compound & space group & system & functional & result \\
\hline
MgScPt & #63 & -1.5% biaxial strain in the (001) plane & DFT-PBEsol & V/N 18.0 Å³ per atom \\
ordered Mo$_{2}$Si$_{0.25}$Ge$_{0.75}$ & #89 & - & DFT-HSE06 & lowest zone-centre optic mode frequency (negative when imaginary) 100.0 cm⁻¹ \\